Formula, Space group, Case, Functional, Work function [eV]
PtPdSi2, Pmn21, "(100) surface, 7.1 Å film", DFT (LDA), 5.03